DFT results

- wurtzite AlN, nearest-neighbor Ca_{Al}–Mg_{Al} pair, charge -1, spin 1/2, about Cs symmetry, nucleus: N with 2 Al at 1.86 Å, 1 Mg at 2.08 Å and 1 Ca at 2.19 Å, with the most spin: PBEsol on HSE06 geometries ¹⁴N isotropic hyperfine coupling constant 15.0 MHz, ¹⁴N anisotropic hyperfine constant b (A∥ = a + 2b) 27.5 MHz, CQ(¹⁴N) 4.01 MHz, atomic spin population (Voronoi partitioning) 0.591 electrons
- 4H-SiC, substitutional Cl impurity at the C site adjacent to a substitutional vanadium impurity at the Si site, on the quasi-cubic site of C and the quasi-cubic site of Si, net spin 1 μB at charge +3 and 2 μB at charge +2: HISS (remark: from an extrapolated curve; such barriers missed their lab check, and real ones can be far lower) hole capture barrier Eb (classical, CCD, initial charge state q = +2) 0.01 eV
- first transition state in the aqueous oxidation of the Cd-Se bond of Cd(OH)(H2O)2-SeH (a cluster model of CdSe) by H2O2, 3 further explicit waters, etchant at 1 mol/L, multistep oxidation; at this point: Cd-O forms and 2 H transfers: B3LYP-D4/C-PCM Cd(central)–Se(leaving) bond length 2.582 Å, absolute value of the imaginary frequency 630 cm⁻¹, Cd-O distance (forming bond) 2.687 Å, forming bond–leaving group bond angle 88 °
- diamond-cubic Ge (Fd-3m), interstitial Cr, charge +1, 5 unpaired electrons, no free-carrier scattering: HSE06 (partly with r2SCAN force constants) + T-matrix and Boltzmann transport (remark: the same calculation in r2SCAN missed its lab check on dopants that give free carriers; leaves out scattering by the defect's spin or reorientation) lattice thermal conductivity κL (300 K, 1e17 defects/cm³) 66.4 W/mK, lattice thermal conductivity (LTC) with 1 × 10^18 defects/cm^3 at T = 300 K 66.0 W/mK, lattice heat conductivity for 1 × 10¹⁹ defects per cubic centimeter at 300 K 62.1 W/mK, κL at 300 K with 1 × 10²⁰ defects/cm³ 46.1 W/mK, lattice thermal conductivity (LTC) with 1 × 10^21 defects/cm^3 at T = 300 K 23.0 W/mK
- HfN (Fm-3m, no. 225), In diffusion by exchange with a vacancy, on the Hf sublattice, in a pair with one Hf vacancy: r²SCAN Bader charge on In at the saddle point 1.63 e, In magnetic moment at the saddle point 0 μ_B, V_rel (saddle point) 7.5 Å^3, minimum In-N distance at the transition state 2.20 Å
- WC (P-6m2), free-standing 3.03 nm thick (10-10) film, 24 atomic layers, unlike faces with the top one C-terminated: PBEsol + non-self-consistent spin-orbit coupling on rescaled r2SCAN geometries (remark: functionals differ widely on its moments) density of states at the Fermi level 0.242 states/(eV atom)
- amorphous Ga-Zn mixed oxide with a molar Ga-to-Zn ratio of 1:5, O atom (bonded to 2 Ga and 1 Zn; 2.86 Å from the defect) at an O vacancy (charge +2; the missing O was bonded to 1 Ga and 3 Zn; nearest metals Zn at 2.2 Å, Zn at 2.4 Å, Zn at 2.8 Å, Ga at 2.9 Å and Ga at 3.1 Å): HSE06 on r2SCAN geometries (remark: such values missed their lab check; a learned potential made the glass; includes a lasting rearrangement of the glass; the sign means little, as η is near 1) ¹⁷O QCC (C_Q) 5.19 MHz
- bare (111)-oriented palladium surface, C atom (bonded to 3 H and C; one of 2 alike) of intact adsorbed iPrOH, θ = 0.95 nm⁻²: RPBE ΔSCF on r2SCAN+rVV10 geometries binding energy of the C 1s photoemission line (zero at the Fermi level, calibrated using one measured line) 284.31 eV
- non-crystalline Ga2O3, O atom (bonded to 3 Ga; 2.23 Å from the defect) at interstitial H (charge -1; as H on metal; nearest metals Ga at 1.7 Å, Ga at 1.8 Å, Ga at 2.6 Å, Ga at 2.9 Å and Ga at 3.2 Å): LAK on r2SCAN geometries (remark: such values missed their lab check; a learned potential made the glass; usually not the lowest form at this charge) ¹⁷O QCC (C_Q) 4.74 MHz
- In-Ga-Zn oxide (amorphous, 10:1:1 metal atomic ratio), O atom (bonded to 2 In, 1 Ga and 1 Zn at 1.91 to 2.16 Å), melt-quench model no. 5, without defects: HSE06 on r2SCAN geometries (remark: such values missed their lab check; a learned potential made the glass) ¹⁷O QCC (C_Q) 3.80 MHz
- (100) LiF surface, ligand transfer F* + Ga(CH3)3 → CH3* + GaF(CH3)2, which hands CH3 to a top Li atom (originally bonded to 5 F), surface unit cell of 1.18 nm²: ωB97M-V//r2SCAN+rVV10 (remark: not checked against measurements; the ligand ends on another atom) energy change of reaction, separated reactants to products after desorption 2.24 eV
- the reaction Rh(Cp)* → Rh(cyclo[CCHCHCHCH])* + H* on Al/Rh-terminated RhAl(110) precovered with 2.0 Al(CH3) per nm², 1.01 nm² cell: harmonic transition-state theory on RPBE//rev-vdW-DF2 (remark: an adsorbed state may be short-lived) log10 of the site-normalized backward rate constant in s⁻¹ at unit coverages, 300 °C 7.9
- dissociation SiHCl3* → SiHCl2* + Cl* on the Ni-terminated δ-Ni2Si(100) surface (axis setting b < a < c) precovered with 22.9 Ni atoms per nm², 1.05 nm² surface supercell: r2SCAN+rVV10//rev-vdW-DF2 (remark: the same calculation in rev-vdW-DF2 missed its lab check on clean surfaces' barriers; may include the slab's own magnetism; the saddle is mainly another motion than the bond's breaking; it binds differently on the clean surface) transition-state destabilisation relative to the clean surface, both energies referenced to the gas (positive = less stable) 0.72 eV
- In-Ga-Zn oxide (amorphous, 1:3:2 metal atomic ratio), O atom (bonded to 2 Ga and 1 Zn; 2.87 Å from the defect) at an O vacancy holding one H (charge -1; as H on metal; the missing O was bonded to 2 Ga and 2 Zn; nearest metals Ga at 1.8 Å, Zn at 2.2 Å, Ga at 2.4 Å, Zn at 3.3 Å and Ga at 3.6 Å): r²SCAN (remark: not checked against measurements; a learned potential made the glass; metals trap two of the electrons, and in HSE06 such forms are almost never as stable as charge +1; without the cell's charged background, about 0.2 eV higher per unit of positive charge; with the core hole its sign may differ) initial-state oxygen 1s core-electron binding energy minus its mean value in the film without defects 0.09 eV, initial-state contribution to the O 1s binding energy shift, referenced to the same atom with no defect present -0.08 eV
- β-Si3N4(0001) with 6.0 NH2/nm² and 6.0 NH/nm², band of the antisymmetric N-H stretch of weakly hydrogen-bonded NH2 bonded to Hf and Si (one mode per cell) at the reacting site after the step N-H* + HfBr4 → N-HfBr3* + HBr, 1.5 nm² supercell: GGA-PBEsol (remark: such values missed their lab check in r2SCAN+rVV10; the product may have lower forms) harm. freq. 3409 cm⁻¹
- post-reaction complex of the abstraction Nb(CH3)3Cl2 + NH2 → Nb(CH2)(CH3)2Cl2 + NH3 in the gas phase, multiplicity: doublet: ωB97X-D3(BJ) ΔS(298 K, 1 bar) relative to separated reactants -141.3 J/(mol K), r_Nb–N (extra reactant–reactant bond) 2.36 Å, order of the additional niobium-nitrogen bond between the two reacting species from Mayer analysis 0.40, sum of Hirshfeld charges on the atoms of the first reactant -0.09 e, integrated spin density on the atoms of reactant 1 0.99
- Al3Ni2 (P-3m1, no. 164), Re diffusion by exchange with a vacancy, on the Ni sublattice, in a pair with one Ni vacancy: RPBE on r2SCAN geometries (remark: the same calculation in r2SCAN missed its lab check) activation energy of diffusion at a fixed vacancy concentration 2.18 eV
- superlattice of alternating (100) layers of anatase TiO2 and SnO2, 2 and 2 cation planes in turn, stress-free, space group Pmna, the ideal anatase cell's axes, single domain at 0 K and fixed strain: LDA (remark: the same calculation in r2SCAN+rVV10 missed its lab check) mean static dielectric constant ε0 27.1, out-of-plane static dielectric constant 17.6, εs along a 17.6, zero-frequency dielectric constant for E ∥ b 47.2, static εr along c 16.6
- HfZrO4 (Pc), Ga on Hf's site next to a vacancy of O, on the O site with 2 Hf + 1 Zr neighbours at a mean 2.11 Å, net spin 1 μB at charge 0 and 0 μB at charge -1: HSE (remark: one charge is never the lowest (negative U); such energies were too low in their lab check) vertical emission energy for radiative electron capture at charge state 0 0.69 eV, vertical optical ionization energy, electron to the conduction band, initial charge state -1 4.00 eV
- a single Si adatom on Ru(10-10): GGA-PBEsol (remark: the same calculation in r2SCAN+rVV10 missed its lab check on barriers) Ea for hopping along the fast-diffusion direction 0.591 eV, adatom migration barrier for hopping in the second most favorable direction 1.305 eV
- diffusion of the pair of substitutional S and a vacancy on Al sites along the coincidence interface of Al3Sc(111) with Ti-terminated TiN(111), near-coincidence 1:4 cell, rotated through 0°, TiN layer under -3.4% and -3.4% in-plane strain: RPBE (remark: the same calculation in r2SCAN missed its lab check; an idealized interface) migration barrier along [10-1] 1.23 eV, migration barrier along [-12-1] 1.23 eV, lowest activation energy for migration along the boundary minus that in the bulk 0.00 eV, migration barrier in the easiest direction minus the bulk's, plus the segregation energy -0.35 eV
- rhombohedral perovskite AlLaO3, nearest-neighbor Mg_{Al}–Si_{Al} pair, charge 0, C1 symmetry, local vibrational mode: the only one, mostly of atoms other than the defect's Si: PBEsol at r2SCAN's lattice (remark: its lab check passed, but had no case like this; may lie within the host's longitudinal optical band) harm. freq. 760 cm⁻¹
- orthorhombic Hf0.5Zr0.5O2(100) film on an amorphous SiO2 substrate, Zr atom (bonded to 1 N at 1.95 Å and 6 O at 2.12 to 2.37 Å; bonded to the added N; 1.5 Å into the orthorhombic Hf0.5Zr0.5O2 from the interface) at an O vacancy with added N (charge -1; 0.8 Å into the orthorhombic Hf0.5Zr0.5O2 from the interface) in a stack: HSE (remark: one small model of the interface; the alloy is an ordered stand-in) ground-state intrinsic atomic orbital (IAO) charge on the zirconium atom 1.43 e
- hydrogen-terminated GaN(000-1) surface, reaction Zn(C2H5)2(g) + H* → ZnC2H5* + C2H6(g) (exchange with a surface group; the molecule's C atom bonds to the surface group's H atom, and the rest of the molecule stays on the surface) at a surface N atom, H adatoms at 0.75 per surface atom, 1.05 nm² cell: ωB97M-V//r2SCAN+rVV10 (remark: not checked against measurements) adsorption energy before reaction, E(adsorbed) − E(separated) -1.31 eV, energy change on going from the separated reactants to the separated products -0.88 eV, reaction energy to the adsorbed product state, referenced to the separated reactants, before desorption -1.20 eV, desorption energy of the gaseous product 0.32 eV
- bare anatase TiO2(101), F atom (in F3Si; bonded to Si, and to Ti of the surface) of reacted SiF4 (split into F3Si (on O and Ti) and F (on Ti)), coverage 0.86 per nm²: r2SCAN on r2SCAN+rVV10 geometries (remark: other products may be lower) F Bader charge (ground state) -0.84 e, Bader charge of F with the core hole (hole charge included) -0.03 e, adsorbate's uptake of Bader electrons in response to core ionisation (overstates the charge transfer) 0.13
- α-quartz SiO2 (P3221), S on O's site next to interstitial F, in its lowest form at each charge: HSE (remark: the supercell may bias an open shell's anisotropy; not checked against measurements) (+1/0) charge transition level above the VBM at -1.5% hydrostatic volume change 2.245 eV, (+1/0) charge transition level above the VBM at +1.5% hydrostatic volume change 2.138 eV, thermodynamic transition level ε(+1/0) relative to the valence band maximum under -2% biaxial strain in the (001) plane 2.382 eV, thermodynamic transition level ε(+1/0) relative to the valence band maximum under +2% biaxial strain in the (001) plane 1.996 eV, Fermi level above EV at which the stable charge state changes between +1 and 0, for the lowest-energy defect orientation at -1% strain under uniaxial stress along [100] 2.217 eV, Fermi level above EV at which the stable charge state changes between +1 and 0, for the lowest-energy defect orientation at +1% strain under uniaxial stress along [100] 2.123 eV
- amorphous In-Ga-Zn oxide (In:Ga:Zn = 2:1:2), O atom (bonded to 1 In, 1 Ga and 2 Zn; 2.79 Å from the defect) at interstitial H (charge -1; as H on metal; nearest metals In at 1.8 Å, In at 2.0 Å, Zn at 2.4 Å, Zn at 2.7 Å and In at 3.2 Å): r²SCAN (remark: such values missed their lab check; a learned potential made the glass; usually not the lowest form at this charge) ¹⁷O QCC (C_Q) -1.93 MHz, electric-field-gradient (EFG) asymmetry η 0.51
- reaction SiH3N(CH3)2* → N(CH3)2* + SiH3* on Ru/Si-terminated CsCl-type RuSi(110) precovered with 4.1 N(CH3)2 per nm², 0.97 nm² surface supercell: r2SCAN+rVV10//rev-vdW-DF2 (remark: the same calculation in rev-vdW-DF2 missed its lab check on clean surfaces' barriers; the surface itself rearranges; the layer rearranges into a higher form than its reference, and a lower one may exist; a pose with a barely broken bond is lower; an adsorbed state may be short-lived; the saddle has no imaginary mode on a rigid slab; further bonds break past the saddle) Ea from the adsorbed reactant 1.77 eV
- W(CH3)6* → W(CH2)(CH3)5* + H* on Cl-precovered, Si-terminated tetragonal WSi2(112) (6.4 Cl/nm²), 1.24 nm² surface supercell: optB88-vdW//rev-vdW-DF2 (remark: the same calculation in rev-vdW-DF2 missed its lab check on clean surfaces' barriers; the layer has a lower arrangement that the search missed; the surface itself rearranges; the layer rearranges into a higher form than its reference, and a lower one may exist; may include a further rebuilding of the surface; only an estimate, as no saddle converged) transition-state energy relative to the gas-phase reactant 0.49 eV
- Rh(acac)(CO)2* → Rh(CO)2* + acac* step on rhodium (211) precovered with 5.6 Al per nm², 1.78 nm² cell, acac: acetylacetonate: rev-vdW-DF2 (remark: the barrier may be too high, as the path starts above the reactants' lowest state; further bonds break past the saddle) r(Rh···C) of the scissile bond in the transition structure 2.94 Å, transition-state imaginary-mode wavenumber with immobile slab atoms, sign dropped 108 cm⁻¹, total net Bader charge of the adsorbed species in the TS geometry -1.79 e, zero-point energy correction to the forward activation energy -0.03 eV
- interstitial Cl in amorphous In-Ga oxide (In:Ga = 1:2), mean over sites: HSE06 (relaxed in HSE06) + transition-state theory with r2SCAN prefactors (remark: a learned potential made the glass; not checked against measurements; a lower hop is often missed; one hop doesn't show how mobile it is) log10 of the Cl jump frequency per second via the lowest-barrier path, q = -1, at 100 °C -6.7, log10 of the Cl jump frequency per second via the lowest-barrier path, q = -1, at 250 °C -1.0, log10 of the Cl jump frequency per second via the lowest-barrier path, q = -1, at 400 °C 2.1
- HBr adsorbed on fluorinated wurtzite ZnO(0001), with 5.6 bridging F per nm², coverage 0.92 per nm², reacted: split into Br (on Zn) and H (on O), 1 Br-H bond opened: r2SCAN+rVV10 (remark: the slab has an unscreened polarization field) Bader net charge of the original adsorbate 0.05 e, adsorption-induced vacuum level shift 0.16 eV